Calculated properties

Compound & Symmetry & Functional & E$_f$ [eV/atom] \\
\hline
F$_2$GaH$_4$Lu & I4/mmm & DFT-HSE06 & -1.19 \\